## Ca1 Cu4 Ga2 Y2 (C2/m)
r2SCAN results
mean atoms-in-molecules (AIM) basin volume for Ca: 14.8 Å³
mean atoms-in-molecules (AIM) basin volume for Y: 17.2 Å³
mean atoms-in-molecules (AIM) basin volume for Cu: 19.3 Å³
mean atoms-in-molecules (AIM) basin volume for Ga: 22.6 Å³

## C1 Sn1 V3 (Cmcm)
r2SCAN results
mean atoms-in-molecules (AIM) basin volume for V: 11.0 Å³
mean atoms-in-molecules (AIM) basin volume for Sn: 24.3 Å³
mean atoms-in-molecules (AIM) basin volume for C: 11.5 Å³

## Ca1 F10 Hg4 (I4/m)
r2SCAN results
mean atoms-in-molecules (AIM) basin volume for Ca: 11.4 Å³
mean atoms-in-molecules (AIM) basin volume for Hg: 17.2 Å³
mean atoms-in-molecules (AIM) basin volume for F: 13.1 Å³

## P3 Pt1 Te4 Y8 (R-3m)
r²SCAN+rVV10 results
mean atoms-in-molecules (AIM) basin volume for Y: 15.9 Å³
mean atoms-in-molecules (AIM) basin volume for Pt: 35.6 Å³
mean atoms-in-molecules (AIM) basin volume for P: 31.9 Å³
mean atoms-in-molecules (AIM) basin volume for Te: 39.6 Å³

## Br6 Ga1 Rb2 Y1 (P21/c)
r²SCAN+rVV10 results
mean atoms-in-molecules (AIM) basin volume for Rb: 29.0 Å³
mean atoms-in-molecules (AIM) basin volume for Y: 14.7 Å³
mean atoms-in-molecules (AIM) basin volume for Ga: 23.3 Å³
mean atoms-in-molecules (AIM) basin volume for Br: 41.8 Å³

## At1 Se4 Ta1 (P-1)
r²SCAN+rVV10 results
mean atoms-in-molecules (AIM) basin volume for Ta: 12.7 Å³
mean atoms-in-molecules (AIM) basin volume for Se: 28.0 Å³
mean atoms-in-molecules (AIM) basin volume for At: 46.1 Å³

## BaPdO2 (Cmcm)
r2SCAN results
mean atoms-in-molecules (AIM) basin volume for Ba: 26.0 Å³
mean atoms-in-molecules (AIM) basin volume for Pd: 20.8 Å³
mean atoms-in-molecules (AIM) basin volume for O: 14.6 Å³

## chalcopyrite lithium gallium telluride (I-42d)
r²SCAN+rVV10 results
mean atoms-in-molecules (AIM) basin volume for Li: 4.0 Å³
mean atoms-in-molecules (AIM) basin volume for Ga: 17.9 Å³
mean atoms-in-molecules (AIM) basin volume for Te: 48.0 Å³

## Sr2RhPt (Amm2)
r2SCAN results
mean atoms-in-molecules (AIM) basin volume for Sr: 21.4 Å³
mean atoms-in-molecules (AIM) basin volume for Rh: 32.8 Å³
mean atoms-in-molecules (AIM) basin volume for Pt: 35.4 Å³

## Ba1 Ir2 Ni1 (R3m)
r2SCAN results
mean atoms-in-molecules (AIM) basin volume for Ba: 27.9 Å³
mean atoms-in-molecules (AIM) basin volume for Ni: 15.3 Å³
mean atoms-in-molecules (AIM) basin volume for Ir: 23.6 Å³

## La2 Pd3 Rh1 Sn4 (P-4m2)
r2SCAN results
mean atoms-in-molecules (AIM) basin volume for La: 23.3 Å³
mean atoms-in-molecules (AIM) basin volume for Rh: 22.3 Å³
mean atoms-in-molecules (AIM) basin volume for Pd: 22.6 Å³
mean atoms-in-molecules (AIM) basin volume for Sn: 22.2 Å³

## Nb1 S4 Sr1 Tl1 (P21/m)
r²SCAN+rVV10 results
mean atoms-in-molecules (AIM) basin volume for Tl: 31.1 Å³
mean atoms-in-molecules (AIM) basin volume for Sr: 19.2 Å³
mean atoms-in-molecules (AIM) basin volume for Nb: 13.9 Å³
mean atoms-in-molecules (AIM) basin volume for S: 32.9 Å³